Simulation summary

- hafnium oxide, primary O recoil, monoclinic baddeleyite lattice (a < b < c, β = 99°), recoil atom with 4-fold Hf coordination, simulation box of 192 atoms at 0 K, initial velocity roughly 3° from [001] and 50° from the vector to a bonded neighbor, along a line passing 0.2 Å from the O atom 2.6 Å in front: r2SCAN molecular dynamics (remark: this method missed its lab check in oxides; may be off, as a trajectory didn't conserve energy well; from the kinematics of one head-on collision with a free atom) minimum xenon ion kinetic energy to reach the recoil threshold for any stable defect 50.9 eV, minimum incident electron energy to transfer the threshold displacement energy (any surviving defect) 128 keV